First-principles data

Calculations on an In atom (bonded to 5 O; 3.69 Å from the defect) at interstitial H (charge -1; as H on metal; nearest metals Zn at 1.7 Å, In at 1.8 Å, Zn at 2.7 Å, Zn at 2.8 Å and Zn at 2.8 Å) in amorphous In-Zn oxide (In:Zn = 1:1) with DFT (r2SCAN) (remark: not checked against measurements; a learned potential made the glass; usually not the lowest form at this charge; without the cell's charged background, about 0.2 eV higher per unit of positive charge; with the core hole its sign may differ) yield an initial-state In 1s binding-energy shift (relative to its element's mean in the defect-free film) of 0.36 eV and an initial-state In 1s binding-energy shift (relative to the same atom without the defect) of -0.15 eV. Calculations on an In atom (with a share of the trapped electrons; neighbours O at 2.10, 2.21 and 2.23 Å; nearest metal Zn at 2.60 Å; 4.26 Å from the defect) at interstitial H (charge -1; as a hydroxyl; nearest metals Zn at 2.3 Å, Zn at 2.3 Å, Zn at 2.6 Å, Zn at 2.7 Å and Zn at 2.9 Å) in a-InZnO (In:Zn = 1:5) with DFT (r2SCAN) (remark: not checked against measurements; a learned potential made the glass; it may ionize in a larger cell; metals trap two of the electrons, and in HSE06 such forms are almost never as stable as charge +1; without the cell's charged background, about 0.2 eV higher per unit of positive charge; with the core hole its sign may differ) yield an initial-state In 1s binding-energy shift (relative to its element's mean in the defect-free film) of -0.08 eV and an initial-state In 1s binding-energy shift (relative to the same atom without the defect) of -0.16 eV. With DFT (r2SCAN), we obtain for an In atom (bonded to 6 O; 3.22 Å from the defect) at an O vacancy holding one H (charge +1; as H on metal; the missing O was bonded to 3 In; nearest metals In at 2.0 Å, In at 2.2 Å, In at 2.2 Å, Ga at 3.0 Å and Zn at 3.1 Å) in amorphous In-Ga-Zn oxide (In:Ga:Zn = 4:2:3) (remark: not checked against measurements; a learned potential made the glass; without the cell's charged background, about 0.2 eV higher per unit of positive charge; with the core hole its sign may differ) an initial-state In 1s binding-energy shift (relative to its element's mean in the defect-free film) of -0.11 eV and an initial-state In 1s binding-energy shift (relative to the same atom without the defect) of 0.05 eV. With DFT (r2SCAN), we obtain for an In atom (bonded to 5 O and 1 H; to 6 O without the defect; 2.11 Å from the defect) at an O vacancy holding one H (charge +1; as H on metal; the missing O was bonded to 2 In, 1 Ga and 1 Zn; nearest metals In at 2.1 Å, Zn at 2.2 Å, In at 2.2 Å, Ga at 2.5 Å and Zn at 3.0 Å) in amorphous indium gallium zinc oxide with an atomic ratio of In:Ga:Zn = 2:1:1 (remark: not checked against measurements; a learned potential made the glass; without the cell's charged background, about 0.2 eV higher per unit of positive charge; with the core hole its sign may differ) an initial-state In 1s binding-energy shift (relative to its element's mean in the defect-free film) of 0.01 eV and an initial-state In 1s binding-energy shift (relative to the same atom without the defect) of 0.38 eV. With DFT (r2SCAN), we obtain for an In atom (bonded to 6 O; 3.57 Å from the defect) at an O vacancy holding one H (charge -1; as H on metal; the missing O was bonded to 1 In and 3 Zn; nearest metals Zn at 1.6 Å, Zn at 1.8 Å, In at 2.0 Å, Zn at 2.2 Å and Zn at 3.1 Å) in amorphous indium gallium zinc oxide with an atomic ratio of In:Ga:Zn = 5:1:6 (remark: not checked against measurements; a learned potential made the glass; it may ionize in a larger cell; metals trap two of the electrons, and in HSE06 such forms are almost never as stable as charge +1; without the cell's charged background, about 0.2 eV higher per unit of positive charge; with the core hole its sign may differ) an initial-state In 1s binding-energy shift (relative to its element's mean in the defect-free film) of 0.04 eV and an initial-state In 1s binding-energy shift (relative to the same atom without the defect) of -0.09 eV. Calculations on an In atom (with a share of the trapped electrons; neighbours O at 2.16, 2.23, 2.33 and 2.64 Å; nearest metal In at 3.03 Å; 3.27 Å from the defect) at an O vacancy holding one H (charge -1; as H on metal; the missing O was bonded to 2 In and 1 Ga; nearest metals Ga at 2.0 Å, In at 2.7 Å, In at 3.0 Å, In at 3.1 Å and In at 3.4 Å) in amorphous indium gallium zinc oxide with an atomic ratio of In:Ga:Zn = 10:1:1 with DFT (r2SCAN) (remark: not checked against measurements; a learned potential made the glass; it may ionize in a larger cell; metals trap two of the electrons, and in HSE06 such forms are almost never as stable as charge +1; includes a lasting rearrangement of the glass; without the cell's charged background, about 0.2 eV higher per unit of positive charge; with the core hole its sign may differ) yield an initial-state In 1s binding-energy shift (relative to its element's mean in the defect-free film) of 0.48 eV and an initial-state In 1s binding-energy shift (relative to the same atom without the defect) of 0.62 eV. Calculations on an In atom (with a share of the trapped electrons; neighbours O at 2.13, 2.23, 2.38 and 2.46 Å; nearest metal Ga at 3.14 Å; 3.99 Å from the defect) at interstitial H (charge -1; as a hydroxyl; nearest metals Zn at 2.4 Å, Ga at 2.5 Å, In at 2.6 Å, In at 2.7 Å and Zn at 3.0 Å) in melt-quenched amorphous InGaZnO4 (quench rate 3 K/ps) with DFT (r2SCAN) (remark: not checked against measurements; a learned potential made the glass; it may ionize in a larger cell; metals trap two of the electrons, and in HSE06 such forms are almost never as stable as charge +1; includes a lasting rearrangement of the glass; without the cell's charged background, about 0.2 eV higher per unit of positive charge; with the core hole its sign may differ) yield an initial-state In 1s binding-energy shift (relative to its element's mean in the defect-free film) of 0.36 eV and an initial-state In 1s binding-energy shift (relative to the same atom without the defect) of -0.15 eV. Calculations on an In atom (bonded to 6 O; 3.49 Å from the defect) at an O vacancy (charge +2; the missing O was bonded to 1 Ga and 3 Zn; nearest metals Ga at 2.1 Å, Zn at 2.2 Å, Zn at 2.3 Å, Zn at 2.7 Å and Zn at 3.2 Å) in amorphous indium gallium zinc oxide with an atomic ratio of In:Ga:Zn = 2:1:2 with DFT (r2SCAN) (remark: not checked against measurements; a learned potential made the glass; includes a lasting rearrangement of the glass; without the cell's charged background, about 0.2 eV higher per unit of positive charge; with the core hole its sign may differ) yield an initial-state In 1s binding-energy shift (relative to its element's mean in the defect-free film) of 0.15 eV and an initial-state In 1s binding-energy shift (relative to the same atom without the defect) of 0.04 eV.